First-principles data

Task: estimate the r2SCAN result for CGaTaV (P63mc).
Answer: total magnetic moment per atom 0.08 μ_B/atom

Q: What does r²SCAN+U give for Fe2NiO8P2 (P21/c)?
A: The total magnetic moment per atom is 0.15 μ_B/atom.